Simulation summary

A (010)-oriented surface of Ta₂O₅ (space group Cmmm) (19.7 Å thick) was studied in HSE06@PBE, where its electron affinity equals 4.05 eV. In experiments on Ta2O5 (phase not stated), the electron affinity is 3.3 eV. B2 ScAl (space group Pm-3m) was studied in r2SCAN+SOC, where its density of states within about 0.4 eV of the Fermi level equals 0.449 states/eV per atom. Within PBEsol, a (111) slab of Rh (~11 Å thick) is found to have a work function of 5.32 eV. A 2D slab of Hf₂Zr₃S₁₀ was studied in r2SCAN, where its electron affinity equals 5.20 eV.